compound  symmetry  theory  reciprocal of the direction-averaged inverse hole effective mass [m0]  G_Hill [GPa]  E_VRH [GPa]  elastic stiffness c11 [GPa]  elastic stiffness c12 [GPa]
MgZn3SeTe3  P3m1, #156  PBEsol  0.242  19.06  50.51  75.06  35.31